DFT results

## Tl2CO3(001) surface in C2/m, thickness t = 19.2 Å
DFT-PBEsol results
electron affinity: 2.86 eV

## CuTiZr(100) surface in P4/nmm, thickness t = 6.1 Å
DFT (LDA) results
density of states within about 0.2 eV of the Fermi level: 1.449 states/eV per atom

## ZrTiSe4 in P2/m, W substituting for Zr, 1 in 4
BEEF-vdW results
density of states within about 0.4 eV of the Fermi level: 0.440 states/eV per atom

## Rh2Cr(0001) surface in P63/mmc, thickness t = 19.1 Å
DFT (r2SCAN) results
density of states within about 0.2 eV of the Fermi level: 0.736 states/eV per atom

## CuPt3(10-10) surface in R-3m, thickness t = 3.9 Å
DFT-PBEsol results
work function: 5.60 eV

## Cd3SSe2(010) surface in Cc, thickness t = 12.7 Å
OFR2 results
calculated band gap: 1.34 eV

## RhKCsF6 in P3m1
DFT-PBEsol results
density of states within about 0.4 eV of the Fermi level: 0.572 states/eV per atom
spin polarisation near the Fermi level: -60.54 %
largest spin moment on one atom: 0.532 μB
energy of mixing from Cs2RhF6 and K2RhF6 in the P-3m1 structure: 12.55 meV/atom

## Zn8Hf3Sc in P3m1, neutral point defect Zn_Hf (next to 3 Hf, 1 Sc and 12 Zn), 36-atom cell, μi = μi(pure element)
hybrid DFT (HSE06) results
remark: doubtful: it includes the strain energy of another functional's geometry
formation energy: 0.07 eV

## Zn2IrGe, slab cut parallel to the (0001) plane, about 8 Å thick, orientation given in the ordered crystal's axes, with mercury in place of the outermost zinc
hybrid DFT (HSE06) results
work function: 5.13 eV

## ZrPd7As2 in Fmmm, Pt substituting for Pd (12-fold site), 1 in 21
DFT (r2SCAN) results
substitution energy: -0.36 eV

## Ba2N in R-3m, (11-20) surface, 3.9 Å film
DFT-PBEsol results
density of states within about 0.2 eV of the Fermi level: 0.471 states/eV per atom

## VTi3Te8 in R-3m
vdW-DF-cx results
density of states within about 0.4 eV of the Fermi level: 0.599 states/eV per atom
spin polarisation near the Fermi level: 25.88 %
largest spin moment on one atom: 1.519 μB